Simulation summary

A (100)-oriented film of AgMgSr (about 9 Å thick (on the ordered crystal's own axes), with Cd for the outermost Ag) was studied in r2SCAN, where its work function equals 3.07 eV.